Calculated properties

Q: What does r²SCAN give for the (001) facet of Mn3IrAl [P212121]?
A: The surface energy is 2.0 J/m².

Task: estimate the r²SCAN result for LiBa3RuNb4O15 [P-1].
Answer: net moment 0.0 μB per atom